{"formula": "vanadium gallium oxide (VGaO3)", "sg": "Cmcm, orthorhombic", "case": "(010) surface, d_slab = 12.1 Å", "xc": "HSE06", "remark": "not the ground state", "surface energy γ [J/m²]": 0.84}
{"formula": "CoAgAl2 intermetallic", "sg": "Fm-3m, cubic", "case": "neutral Al-on-Ag antisite defect (AlAg), 32-atom supercell", "xc": "r²SCAN", "density of states within about 0.4 eV of the Fermi energy [states/eV per atom]": 0.531}
{"formula": "MnFe2Co intermetallic", "sg": "P-6m2, hexagonal", "case": "(11-20) surface, d_slab = 4.9 Å", "xc": "PBEsol", "surface energy γ [J/m²]": 3.36}
{"formula": "Ir4Ni", "sg": "I4/m", "xc": "PBEsol+DMFT", "maximum PM-phase persistent d-shell moment [μB]": 0.177, "max. d-shell μ_inst [μB]": 1.063, "quasiparticle mass renormalization": 1.176}
{"formula": "MgCd3SeTe3(11-20) surface", "sg": "P3m1, trigonal", "case": "d_slab = 4.5 Å", "xc": "r²SCAN", "theoretical direct band gap [eV]": 2.776}
{"formula": "silver gold vanadium selenide (Ag2AuVSe4)", "sg": "P-42m, tetragonal", "xc": "TPSSh", "theoretical Eg [eV]": 1.17}
{"formula": "Al10AsP7Sb2", "sg": "Pm", "xc": "PBEsol", "mean bond length at the As site for 6-fold coordination [angstrom]": 2.584, "mean bond length at the P site for 6-fold coordination [angstrom]": 2.522}
{"formula": "LiScTi2O6", "sg": "R3", "case": "Hf substituting for Ti (6-fold site), 1 in 8", "xc": "r²SCAN", "substitution energy E_sub [eV]": -1.05}
{"formula": "Ru2RhCo5 intermetallic", "sg": "P3m1, trigonal", "xc": "PBEsol", "remark": "doubtful", "length of lattice vector a [angstrom]": 2.588, "c [angstrom]": 16.11}
{"formula": "TiV3C2Ge2", "sg": "P3m1", "case": "Al substituting for Ge (6-fold site), 1 in 8", "xc": "LDA", "density of states within about 0.4 eV of the Fermi energy [states/eV per atom]": 0.612}
{"formula": "nickel hafnium silicide (Ni2HfSi)", "sg": "Pmma, orthorhombic", "xc": "SevenNet-l3i5 (machine-learned potential)", "formation energy from the elements [eV/atom]": -0.64}
{"formula": "cesium magnesium bromide (Cs2MgBr4)", "sg": "I4/mmm, tetragonal", "xc": "LDA", "electron effective mass m* [m₀]": 0.33}